An O atom (bonded to 1 In and 2 Ga; 3.62 Å from the defect) at interstitial H (charge +1; as a hydroxyl; nearest metals Zn at 2.3 Å, Ga at 2.4 Å, Zn at 2.8 Å, Zn at 2.9 Å and Zn at 3.1 Å) in a-InGaZnO4 at a low density of 5.53 g/cm³ was studied in HSE06 on r2SCAN geometries (remark: such values missed their lab check; a learned potential made the glass), where its quadrupole coupling C_Q of ¹⁷O equals 5.00 MHz.